Calculated properties

compound, space group, system, method, remark, CBM effective mass [m_0], measured
Li2InGaSe4, "I-42m, tetragonal", -, PBEsol, -, 0.12, -
anatase-type tin(IV) oxide, -, using the ZrO2 cell parameters, PBEsol, -, 0.18, unstrained SnO2 (P42/mnm): electron mass 0.3 m_e (density-of-states)
Nb2O5, Pmma, "+2% biaxial strain in the (001) plane, other dimensions held", r²SCAN, -, 0.58, unstrained Nb2O5 (phase not stated): electron mass 3 m_e (density-of-states)
Sc2Si4O11, "P-1, triclinic", -, MGGAC, -, 1.75, -
CsLaSn2O6, P4/mmm, -1.5% uniaxial strain along [001], PBEsol, -, 0.19, -
K2GeBr4, "I4/mmm, tetragonal", -, MS0, -, 0.19, -
Cs2KRbMg2Cd2Sb4, "Fmm2, orthorhombic", -, LAK, -, 0.18, -
WO3 (tungstic oxide), "P-421m, tetragonal", under biaxial strain of +0.5% in the (110) plane, PBEsol, doubtful, 0.32, "unstrained WO3 (P21/c): electron mass 0.9 m_e (298 K, approximate value)"
α-quartz GeO2, P3121, +1.5% uniaxial strain along [1-100], PBEsol, -, 0.40, -
SnSi4O9, "C2, monoclinic", under 4.5 GPa pressure, MGGAC, doubtful, 1.33, -
Ni2SiO4, Fd-3m, "+3% biaxial strain in the (001) plane, other dimensions held", r²SCAN, doubtful, 1.36, -
Ba2SrPbTe4, "P2/m, monoclinic", -, HSE06, doubtful, 0.39, -
Ag3SO4F, "P-43m, cubic", under biaxial strain of -3.6% in the (001) plane, r²SCAN, -, 0.44, -
YHCl2, P63/mmc, "+1% uniaxial strain along [1-100], other dimensions held", LDA, -, 0.73, -
Na2LiAu3C6, R32, -, BEEF-vdW, -, 0.35, -
Pb4MgS2Se3, "R-3m, rhombohedral", -, r²SCAN, -, 0.26, -
AlN, F-43m, -, LAK, -, 0.39, -
SrGaSiH, "P3m1, trigonal", under biaxial strain of +2.4% in the (10-10) plane, rev-vdW-DF2, -, 0.26, -
K3BBi2, C2/c, -, r²SCAN, doubtful, 0.73, -
CsYbO2, R-3m, -, PBEsol, -, 0.43, -
Al3Ga2N5, "I-4m2, tetragonal", -, r²SCAN, -, 0.28, -
CuBGeS4, I-4, -, HSE06, -, 0.39, -
Fr2HfF6, "P-3m1, trigonal", -, r²SCAN, -, 0.44, -
Cs2GeCl2At2, "I4/mmm, tetragonal", -, PBEsol, -, 0.26, -
C16H14IN3S2, "P1, triclinic", -, r2SCAN+D3(BJ), -, 3.69, -
C14H10N4O4, P-1, "-2.4% uniaxial strain along [100], other dimensions held", HSE06+D3(BJ), doubtful, 3.90, -
Cd5MgS5Se, "Cm, monoclinic", -, GLLB-SC, -, 0.19, -
ilmenite-type ZnGeO3, R-3, +0.75% shear strain between [0001] and [1-100], AK13, -, 0.30, -
ZrS3 (zirconium trisulphide), "P21/m, monoclinic", -, rev-vdW-DF2, -, 0.78, -
2H-barium nickel trioxide, "P63/mmc, hexagonal", +2% biaxial (11-20) strain at constant perpendicular cell length, HSE06, doubtful, 1.38, -
CuNCO, "Cm, monoclinic", "+3.6% uniaxial deformation along [010], cell otherwise fixed", LDA, -, 1.52, -
AlGeTaO6, P42nm, +2% uniaxial strain along [001], PBEsol, -, 0.69, -